Ta4Ag7PdCu4 in I4mm by PBEsol (remark: doubtful) -> TaAg2Cu–TaPd2Cu mixing energy (P4/mmm endmembers as reference) -0.938 meV/atom